| Compound | System | Theory | Remark | Zinc-67 quadrupolar coupling C_Q [MHz] |
|---|---|---|---|---|
| non-crystalline InGaZnO4 formed by cooling at 3 kelvin per picosecond | Zn atom (bonded to 5 O; 3.82 Å from the defect) at an O vacancy (charge +2; the missing O was bonded to 2 In, 1 Ga and 1 Zn; nearest metals In at 2.4 Å, In at 2.5 Å, Zn at 2.5 Å, Ga at 2.9 Å and Ga at 3.4 Å) | LAK on r²SCAN geometries | such values missed their lab check; a learned potential made the glass | 23.3 |